Simulation summary

formula & symmetry & case & method & isotropic HFCC for ¹³C [MHz] & dipolar part of the ¹³C hyperfine interaction, (A∥ − A_iso)/2 [MHz] & Voronoi spin population of the atom [electrons] \\
\hline
4H-SiC & P63mc & Si on C's site next to vanadium (V, which isn't a vacancy) on Si's site, 4H polytype, charge 0, spin 1/2, on the quasi-cubic site of C and the quasi-cubic site of Si, about C1 symmetry, nucleus: C with 3 Si at 1.86 to 1.90 Å and 1 V at 1.90 Å, 1.9 Å from the atom with the most spin & PBEsol on HSE06 geometries & -11.6 & -1.02 & -0.018 \\